First-principles data

GaRhO2(SeO3) (Pna21, orthorhombic) (no spin) was studied in r2SCAN+U+rVV10, where its density equals 6.38 g/cm³. Within r2SCAN+rVV10, InSi2Sb (P41212) is found to have a density of 4.55 g/cm³, an energy above competing phases of 210 meV/atom and a cohesive energy of 3.66 eV/atom. Within r2SCAN+rVV10, CoCu2GeAs3 (C2/m, monoclinic) is found to have a density of 7.36 g/cm³, an energy above competing phases of 113 meV/atom, a cohesive energy of 3.85 eV/atom and a states at Fermi level of 0.20 per eV per atom. Be2As2O7 (P-1, triclinic) was studied in DFT-PBEsol, where its density equals 4.81 g/cm³ and its energy above competing phases equals 47 meV/atom. Within DFT-r2SCAN, Co4Sn (R-3m, rhombohedral) is found to have a density of 9.17 g/cm³, an energy above competing phases of 149 meV/atom, a cohesive energy of 4.28 eV/atom and a states at Fermi level of 0.92 per eV per atom. NbAs (Pnma) was studied in DFT-r2SCAN, where its density equals 7.71 g/cm³, its cohesive energy equals 5.37 eV/atom and its states at Fermi level equals 0.36 per eV per atom. Experiment gives NbAs (tetragonal, I41md) a density of 7.93 g/cm³. Sr2ZrSe4 (P21/c) was studied in DFT-r2SCAN, where its density equals 4.89 g/cm³, its energy above competing phases equals 73 meV/atom and its cohesive energy equals 4.73 eV/atom. Zn3SnO5 (Pmn21, orthorhombic) was studied in r2SCAN+rVV10, where its density equals 6.23 g/cm³ and its cohesive energy equals 4.27 eV/atom. Within r2SCAN+U, LaTi7O12 (Pca21) is found to have a density of 4.70 g/cm³ and an energy above competing phases of 92 meV/atom. CoPb (P4/nmm, tetragonal) was studied in DFT-r2SCAN, where its density equals 10.53 g/cm³, its energy above competing phases equals 49 meV/atom, its cohesive energy equals 3.72 eV/atom and its states at Fermi level equals 0.58 per eV per atom. Within DFT-r2SCAN, ScZr3Cr8Al6C6 (Cm, monoclinic) is found to have a density of 5.26 g/cm³, an energy above competing phases of 17 meV/atom, a cohesive energy of 5.28 eV/atom and a states at Fermi level of 0.31 per eV per atom. Within r2SCAN+rVV10, MnNb3Se8 (P-3m1, trigonal) is found to have a density of 5.97 g/cm³, a cohesive energy of 4.65 eV/atom and a states at Fermi level of 0.447 per eV per atom. Within DFT-r2SCAN, Sr3PtTe4 (Pmma, orthorhombic) is found to have a density of 5.75 g/cm³, an energy above competing phases of 170 meV/atom and a cohesive energy of 3.97 eV/atom. NiAl3Ge3 (P-3m1) was studied in DFT-PBEsol, where its density equals 4.58 g/cm³ and its states at Fermi level equals 0.15 per eV per atom. Ir4Ge3 (P21/m) was studied in DFT-r2SCAN, where its density equals 15.04 g/cm³, its energy above competing phases equals 36 meV/atom, its cohesive energy equals 5.98 eV/atom and its states at Fermi level equals 0.61 per eV per atom. Mo2SiO5 (P63/mmc, hexagonal) was studied in DFT-r2SCAN, where its density equals 5.83 g/cm³, its energy above competing phases equals 415 meV/atom, its cohesive energy equals 5.67 eV/atom and its states at Fermi level equals 0.31 per eV per atom.